We ran PBEsol on r2SCAN geometries on substitutional Zr in Hf (hafnium) [P6_3/mmc, No. 194] (remark: not checked against measurements) and found that its solution energy (against bulk Zr) is 0.00 eV.
We ran RPBE on r2SCAN geometries on Sn on Al's site in NbAl3 [I4/mmm] (the lowest of the inequivalent sites, rich limits set by the pure elements or spontaneous vacancies, ignoring other compounds) (remark: not checked against measurements) and found that its solution energy (Nb-rich, Sn from bulk Sn) is 0.36 eV and its solution energy (Al-rich, Sn from bulk Sn) is 0.91 eV.
When interstitial Y in amorphous SiBCN containing 8% H (in charge state +3, EF = (E_VBM + E_CBM)/2, averaged over the most favourable site per cell) is calculated with DFT (r2SCAN) (remark: not checked against measurements; the glass is a bond-switching model; the guest binds to a flaw of the glass in some cells; the glass settled further in some cells), the solution energy (against bulk Y) is -1.17 eV and the solution energy (against a free Y atom) is -5.28 eV.
We ran RPBE on r2SCAN geometries on Ag substituting for Al in RhAl (rhodium aluminide) [Pm-3m, No. 221] (chemical potentials bounded by the elemental phases or spontaneous vacancy formation, competing compounds not considered) (remark: not checked against measurements) and found that its solution energy (Rh-rich, Ag from bulk Ag) is 0.32 eV and its solution energy (Al-rich, Ag from bulk Ag) is 1.91 eV.
When Cd substituting for Ti in Ti3SiC2 (titanium silicon carbide) [P6_3/mmc, No. 194] (most stable of the symmetry-inequivalent sites) is calculated with DFT (r2SCAN) (remark: not checked against measurements), the solution energy (against bulk Cd and bulk Ti) is 4.57 eV.
When Ga substituting for Nb in Nb4N3 [I4/mmm, No. 139] (lowest-energy inequivalent site, rich limits bounded by the elemental phases or spontaneous vacancy formation, competing compounds not considered) is calculated with DFT (r2SCAN) (remark: not checked against measurements), the solution energy (Nb-rich, Ga from bulk Ga) is 2.59 eV and the solution energy (N-rich, Ga from bulk Ga) is 0.96 eV.
We ran RPBE on rescaled r2SCAN geometries on the bound N–vacancy pair, with the vacancy on the Hf site, in HfB2 (hafnium diboride) [P6/mmm, No. 191] (N coordinated by 2 B, vacancy formation energy included, N from NH3 releasing H2, removed Hf referenced to elemental Hf) (remark: not checked against measurements) and found that its solution energy (without zero-point energy) is 8.08 eV and its solution energy (with zero-point energy from r2SCAN) is 7.67 eV.
We ran RPBE on r2SCAN geometries on Pd substituting for Ta in TaN (tantalum nitride) [P-6m2, No. 187] (chemical potentials bounded by the elemental phases or spontaneous vacancy formation, competing compounds not considered) (remark: not checked against measurements) and found that its solution energy (Ta-rich, Pd from bulk Pd) is 3.69 eV and its solution energy (N-rich, Pd from bulk Pd) is 1.80 eV.
When Co substituting for C in ZrC (zirconium carbide) [Fm-3m, No. 225] (chemical potentials bounded by the elemental phases or spontaneous vacancy formation, competing compounds not considered) is calculated with optB86b-vdW on r2SCAN geometries (remark: not checked against measurements), the solution energy (Zr-rich, Co from bulk Co) is 3.26 eV and the solution energy (C-rich, Co from bulk Co) is 4.45 eV.
When the bound Cl–vacancy pair, with the vacancy on the Ti site, in TiAlN2 [I4_1/amd, No. 141] (Cl next to 6 N and 3 Ti and 1 Al, one Al atom moved from its own site to a site of Ti, including the vacancy's formation, Cl taken from HCl with release of H2, removed Ti referred to the pure element) is calculated with RPBE on rescaled r2SCAN geometries (remark: not checked against measurements), the solution energy (without zero-point energy) is 8.81 eV and the solution energy (with zero-point energy from r2SCAN) is 8.83 eV.
We ran optB86b-vdW on r2SCAN geometries on Cu substituting for Si in ZrSi2 (zirconium disilicide) [Cmcm, No. 63] (most stable of the symmetry-inequivalent sites) (remark: not checked against measurements) and found that its solution energy (against bulk Cu and bulk Si) is 0.17 eV.
When one triplet O2 molecule in a-MgAl2O4 (lowest-energy site in one cell, centered 2.29 Å from the nearest atom of the pristine glass, shortest contact O–Mg 2.24 Å) is calculated with rev-vdW-DF2 on r2SCAN+rVV10 geometries (remark: not checked against measurements; a learned potential made the glass; bonds of the glass change; the search can miss sites where the gas takes an electron or reacts), the solution energy (from the free gas, negative if bound) is 0.37 eV.
We ran RPBE on r2SCAN geometries on Zr substituting for Os in OsAl [Pm-3m, No. 221] (chemical potentials bounded by the elemental phases or spontaneous vacancy formation, competing compounds not considered) (remark: not checked against measurements) and found that its solution energy (Os-rich, Zr from bulk Zr) is 0.16 eV and its solution energy (Al-rich, Zr from bulk Zr) is -0.56 eV.
We ran PBEsol on r2SCAN geometries on Sn substituting for C in HfC (hafnium carbide) [Fm-3m, No. 225] (remark: not checked against measurements) and found that its solution energy (against bulk Sn and diamond) is 6.52 eV.
When substitutional Na in Re (rhenium) [P6_3/mmc, No. 194] is calculated with RPBE on r2SCAN geometries (remark: not checked against measurements), the solution energy (against bulk Na) is 4.14 eV.
We ran optB86b-vdW on r2SCAN geometries on Ti in an interstitial position in MoP (molybdenum phosphide) [P-6m2, No. 187] (remark: not checked against measurements) and found that its solution energy (against bulk Ti) is 5.51 eV.
When vanadium substituting for Ti in Ti2N (dititanium nitride) [P4_2/mnm, No. 136] (chemical potentials bounded by the elemental phases or spontaneous vacancy formation, competing compounds not considered) is calculated with RPBE on r2SCAN geometries (remark: not checked against measurements), the solution energy (Ti-rich, V from bulk V) is 0.62 eV and the solution energy (N-rich, V from bulk V) is -1.16 eV.
When an additional zinc atom in the amorphous Ru46W28N26 matrix (optimized from starting points in the largest free-volume pockets, avg. over sites) is calculated with PBEsol on r2SCAN geometries (remark: not checked against measurements; a learned potential made the glass; the glass settled further at some sites; an estimate, as the glass settled further at some sites), the solution energy (against bulk Zn) is -0.01 eV.
We ran DFT (r2SCAN) on Bi on N's site in Ti2AlN [P63/mmc] (remark: not checked against measurements) and found that its solution energy (against bulk Bi and N2) is 11.85 eV.
When Ir on B's site in NbB2 [P6/mmm] is calculated with RPBE on r2SCAN geometries (remark: not checked against measurements), the solution energy (against bulk Ir and bulk B) is 2.15 eV.
We ran DFT (r2SCAN) on Ag substituting for Si in NbSi2 (niobium disilicide) [P6_222, No. 180] (chemical potentials bounded by the elemental phases or spontaneous vacancy formation, competing compounds not considered) (remark: not checked against measurements) and found that its solution energy (Nb-rich, Ag from bulk Ag) is 1.45 eV and its solution energy (Si-rich, Ag from bulk Ag) is 2.25 eV.
When a single Ir impurity atom in a bond-switched amorphous SiO2 network at ordinary density (defect charge 0, energetically preferred site of each cell, arithmetic mean over cells) is calculated with r2SCAN+rVV10 on r2SCAN geometries (remark: not checked against measurements; the glass is a bond-switching model), the solution energy (against bulk Ir) is 4.76 eV and the solution energy (against a free Ir atom) is -2.81 eV.
When vanadium substituting for Ta in Ta4N3 [I4/mmm, No. 139] (B1-derived structure with ordered vacancies, energetically preferred inequivalent site) is calculated with DFT (r2SCAN) (remark: not checked against measurements; the ideal crystal is unstable in this method), the solution energy (against bulk V and bulk Ta) is -0.24 eV.
When one triplet O2 molecule in amorphous Nb2O5 (at one cell's lowest site, centred 2.36 Å from the nearest atom of the undisturbed glass, closest contact O to O 2.69 Å) is calculated with r2SCAN+rVV10 (remark: not checked against measurements; a learned potential made the glass; the search can miss sites where the gas takes an electron or reacts), the solution energy (from the free gas, negative if bound) is -0.16 eV and the zero-point correction to the solution energy is 0.04 eV.